Calculated properties

Experiment gives Na2SO4 (thenardite, Fddd) a bulk modulus of 43.4 GPa (single crystal, 298 K, adiabatic). We ran PBE on Na2SO4 (space group I-42m) and found that its B0 is 30 GPa.

We ran r2SCAN on Li₄Cu₇S₇ (space group P3m1) and found that its ΔEf is -0.6 eV atom⁻¹.

We ran r2SCAN on KAsO3 (space group P212121) and found that its density is 3.06 g cm⁻³, its energy relative to competing phases is 10 meV/atom and its E_coh is 4.11 eV atom⁻¹.

We ran HSEsol on AgInAl4Se8 (space group C2) and found that its calculated Eg is 1.8 eV.

When Mn2Ni3Ge (space group P63/mmc) is calculated with r²SCAN+rVV10, the ΔEf is -0.3 eV atom⁻¹.

When Mn₄WN₅ (space group I-4) is calculated with r2SCAN, the energy of the lowest non-ferromagnetic order relative to the ferromagnetic state is -334 meV per magnetic atom.

When Tm₃ScO₆ (space group R-3) is calculated with PBE, the ΔEf is -3.6 eV atom⁻¹.

We ran r2SCAN on GdPd₂Ga (space group Pnma) (remark: the magnetic order is undecided) and found that its net spin moment is 1.8 μB per atom.

We ran PBE on LiYSe₂ (space group R-3m) and found that its shear modulus G is 24 GPa and its modulus of elasticity in tension is 61 GPa.

We ran DD-r²SCANH with spin-orbit coupling on SnO₂ (tin(IV) oxide) (space group P-3m1) and found that its DD-r²SCANH Eg(min. direct) − Eg(fundamental) is 0.05 eV.

When KInS2 (space group I-42d) is calculated with HSEsol, the calculated Eg (direct) is 2.95 eV, the density is 3.21 g cm⁻³ and the energy relative to competing phases is 34 meV/atom.

When LaRh₄Be₄ (space group P4₂/n) is calculated with r2SCAN, the ΔEf is -0.5 eV atom⁻¹.

When Al₂VO₃(OH)₃ (space group Pnma) is calculated with r²SCAN+U+rVV10, the V/N is 8 Å3/atom.

We ran PBE on TiCuSi (space group P4/nmm) and found that its calculated Eg is 0.0 eV.

We ran r2SCAN on Li2CoOS (space group P4/mmm) and found that its V/N is 11 Å3/atom.

When CuP₂O₆ (cupric metaphosphate) (space group C2) is calculated with r2SCAN (remark: the magnetic order is undecided), the maximum local magnetic moment is 0.75 Bohr magnetons, the net magnetization is 0.10 T and the energy of the lowest non-ferromagnetic order relative to the ferromagnetic state is 0.0 meV per magnetic atom.

We ran r²SCAN+rVV10 on GdBiBr6 (space group R3) and found that its ΔEf is -1.5 eV atom⁻¹.

When Sr2MgGe2O7 (space group P-421m) is calculated with r²SCANh, the V/N is 15 Å3/atom.

We ran r²SCAN linear response, Monte Carlo on Ba₂Ag₂NiO₂S₂ (space group I4/mmm) and found that its antiferromagnetic ordering temperature T_N from linear-response exchange parameters is 137 K.

We ran r²SCAN+U on MnSiO₃ (manganese(II) metasilicate) (space group Pbcn) and found that its calculated Eg is 3.2 eV.

We ran HSEsol on Li4BaTe3 (space group P4/mmm) and found that its net spin moment is 0.0 μB per atom.

When SrPdF6 (space group R-3m) is calculated with r2SCAN, the shear modulus G is 25 GPa and the modulus of elasticity in tension is 67 GPa.

We ran PET-MAD, harmonic (on a structure that the potential relaxed and DFT didn't) on NaCa₂N₆ (space group I4/mmm) and found that its MLIP-predicted lowest ω_opt(Γ) (< 0 if imaginary) is 98 cm⁻¹, its ω_max(Γ) (MLIP, no LO-TO splitting) is 1841 cm⁻¹, its MLIP-predicted frequency of the softest cell-doubling mode (negative for an unstable mode) is 39 cm⁻¹, its frequency of the most unstable phonon mode with a machine-learned interatomic potential (negative, or 0 if all modes are stable) is 0 cm⁻¹, its maximum phonon frequency (machine-learning potential) is 1843 cm⁻¹ and its MLIP-predicted mean phonon wavenumber is 382 cm⁻¹.

We ran r²SCAN+rVV10 on Co₃TiSe₄ (space group P-4) and found that its maximum local magnetic moment is 2.15 Bohr magnetons and its net magnetization is 0.00 T.